DFT results

glassy AlN, reaction Al-N + H2S → Al-SH + H-N of one molecule with one Al-N bond, at one 1.81 Å bond picked for a low transition state and for a low product, with the attacked Al bonded to 4 N, and the leaving N to 4 Al at angles of 86°, 109° and 126° to the bond by r2SCAN+rVV10 (remark: this method missed its lab check on reaction energies; a learned potential made the glass; other bonds change too; the search is unsure in glasses with a metal; the attacked bond doesn't fully break) => free energy of reaction (each gas at 1 bar, 25 °C) 0.98 eV, free energy of reaction (each gas at 1 bar, 400 °C) 1.67 eV, free energy of reaction (each gas at 1 bar, 900 °C) 2.57 eV
Rh(EtCp)(cod) adsorbed on Rh(111) precovered with 5.7 NH per nm², 1.57 nm² cell, cod: 1,5-cyclooctadiene by r2SCAN+rVV10//rev-vdW-DF2 (remark: the same calculation in rev-vdW-DF2 missed its lab check on clean surfaces; the slab's lower magnetic state isn't used) => adsorption energy (negative if bound) -1.26 eV
m-HfO2, W_{Hf}–Sn_{Hf} complex, charge -1, spin 1/2, about C1 symmetry, nucleus: Sn with 6 O at 2.06 to 2.39 Å, part of the defect, 3.43 Å from the atom with the most spin by r2SCAN on HSE06 geometries (remark: this charge is never the stable one; may be spin-contaminated) => net spin on the atom (in its Voronoi cell) -0.346 electrons
Ir(111), with a quarter layer of O in fcc hollows (2×2), band of the twist of CH2 bonded to C and Ir (mixed with the bend of CH bonded to two C and Pt; one mode per cell) at the reacting site after the step Pt(MeCp)Me3 → C9H15Pt* + H* (Pt(MeCp)Me3 dissociates at a C-H bond of the ring's methyl), cell area 1.0 nm² by r2SCAN+rVV10 (remark: the product may have lower forms) => share of the named motion in the band 49 %
iodine transfer to the surface (SiH2I2* → SiH2I* + I*) on Si-terminated TaSi2(10-12) with an initial Si adatom density of 11.8 nm⁻², surface cell area 1.53 nm² by harmonic transition-state theory on RPBE//rev-vdW-DF2 => log10 of the backward rate constant in s⁻¹ (300 °C, per site at unit coverages) -4.9, log10 of the reaction probability per collision from the gas (300 °C) -13.2
CH2C(CH2)NCHC adsorbed on Si-terminated NiSi2(111) precovered with 15.6 Si per nm², 1.15 nm² cell by rev-vdW-DF2 (remark: the surface itself rearranges) => shortest bond from adsorbate C to surface Si 1.84 Å, longest C-C bond length within the adsorbate 1.49 Å, longest C-N bond length within the adsorbate 1.39 Å
calcium interfacial diffusion at the coincidence-lattice interface of Rh(111) against Al-terminated Al2O3(0001) in its α phase, surface cell ratio 3:1, misorientation 30°, ε1 = -2.2% and ε2 = -2.2% in Al2O3 by RPBE (remark: the same calculation in r2SCAN missed its lab check; an idealized interface; the cell's two interfaces act on each other across the thin layer) => activation energy including any defect formation (along [-101]) 2.05 eV, activation energy including any defect formation (along [1-21]) 2.05 eV, activation energy in the easiest direction minus the bulk's -0.86 eV, activation energy in the easiest direction minus the bulk's, plus the segregation energy -3.07 eV
chlorinated α-Al2O3(0001) (5.1 terminal Cl/nm², 5.1 bridging OH/nm²), Al atom (in C4H10AlO; bonded to O and C, and to 3 O of the surface) of the adsorbed product of the step O-H* + AlMe2(OiPr) → O-AlMe(OiPr)* + CH4, surface coverage 0.73 nm⁻² by HSE06 ΔSCF on r2SCAN+rVV10 geometries (remark: its lab check passed, but had no case like this; the product may have lower forms) => core-level Al 2p3/2 binding-energy shift (relative to the substrate's own line) -0.10 eV
freestanding ZrO2 membrane with (001) faces and 6 cation layers, derived from the monoclinic P21/c polymorph, (2×1) surface supercell, unpassivated, 2 Lu_Zr + 1 V_O per 54 Å², dopants in the top cation layer by r2SCAN on r2SCAN+rVV10 geometries (remark: the same calculation in r2SCAN+rVV10 missed its lab check; the doped film is only metastable with the dopants in the middle) => segregation energy from the film's middle (negative if favorable) -0.384 eV per Lu
Tl-substituted 3C-SiC (F-43m) at a doping level of 1.5×10²¹ atoms/cm³ (3.12% of Si lattice positions), neutral dopants in a periodic supercell, undoped r2SCAN lattice parameters, without SOC by TASK on r2SCAN geometries (remark: not checked against measurements; its carriers are neither clearly free nor bound; the valence band edge is ill-defined) => calculated mean energy of the minority-spin impurity band in the gap (above the valence band edge) 0.25 eV, calculated bottom of the minority-spin impurity band in the gap (above the valence band edge) 0.11 eV, calculated top of the minority-spin impurity band in the gap (above the valence band edge) 0.39 eV, filling of the minority-spin impurity band in the gap 52 %, share on Tl of the minority-spin impurity band in the gap 14 %, share on Tl's neighbors of the minority-spin impurity band in the gap 31 %
a single Ru adatom on Au(111) under 3% of biaxial compression by transition-state theory on r2SCAN+rVV10 (remark: not checked against measurements; only a scale, as the barrier is under 3 kT) => rate per path of hopping in the easiest direction (250 °C) 2.8e+11 s⁻¹, rate per path of hopping in the easiest direction (400 °C) 4.6e+11 s⁻¹
α-cristobalite SiO2(101) surface with 4.9 single silanol groups per nm², C atom (in C5H7CuO2; bonded to O and 2 C; one of 2 alike) of the adsorbed product of the step O-H* + Cu(acac)2 → O-Cu(acac)* + Hacac, surface coverage 0.61 nm⁻² by PBEsol ΔSCF on r2SCAN+rVV10 geometries (remark: not checked against measurements; the product may have lower forms) => core-level C 1s binding-energy shift (relative to C bonded to 4 H in gaseous CH4) 1.98 eV
capacitor stack at 0 V (film: wurtzite Zn0.67Mg0.33O (0001), both electrodes: Zr-terminated ZrB2 (0001)), 8 cation planes thick, ordered alloy with zigzag chains of the rarer cation, AlB2-type ZrB2 strained to fit the film, single domain, at the interface that the polarization points away from by r2SCAN+rVV10 (remark: not checked against measurements; an interface reacted) => areal density of contacts from the film's O to the electrode's Zr 25.7 per nm², shortest length of contacts from the film's O to the electrode's Zr 2.07 Å, mean length of contacts from the film's O to the electrode's Zr 2.33 Å, areal density of contacts from the film's Zn to the electrode's Zr 22.0 per nm², shortest length of contacts from the film's Zn to the electrode's Zr 2.99 Å, mean length of contacts from the film's Zn to the electrode's Zr 3.25 Å
Ta2N [P-3m1], substrate-free layer, 0.71 nm thick, parallel to the (10-10) plane, 8 atomic layers, symmetric Ta termination, as-cut d12 = 0.89 Å to the subsurface Ta layer by RPBE on rescaled r2SCAN geometries (remark: functionals differ widely on its moments) => density of states at the Fermi level 0.836 states/(eV atom)
hexagonal La2O3, V_{La}–Hf_{La} complex, charge -1, spin 1/2, about C1 symmetry, nucleus: O with 1 O at 2.20 Å and 5 La at 2.50 to 2.86 Å, with the most spin by DD-PBE0 on HSE06 geometries (remark: this charge is never the stable one; not fully relaxed) => isotropic ¹⁷O hyperfine coupling a -85.3 MHz, axial ¹⁷O hyperfine coupling b (A∥ = a + 2b) -81.4 MHz, quadrupole coupling eQVzz/h of ¹⁷O -8.01 MHz, net spin on the atom (in its Voronoi cell) 0.521 electrons
neutral Ge–Si bond hydrolysis in GeH2(SiH3)–SiH3 (SiGe cluster model) in water, microsolvated by 4 additional waters, in pure water, direct adduct-free channel, not the lowest channel located by PBE0-D3(BJ)/SMD//B3LYP-D4 (remark: this method missed its lab check; rough, as a constrained structure stands in for a saddle; ωB97M-V's barriers for Ge and SiGe are far above those from measured etch rates) => Gibbs energy barrier at 25 °C (largest rise from the reactants or any minimum reached first) 198.5 kJ/mol